Simulation summary

In the lab, Ni (Fm-3m) shows a Debye temperature of 450 K (calorimetric, low-temperature limit). Ni (Fm-3m) was studied in PBEsol, where its elastic Debye temperature equals 514.1 K.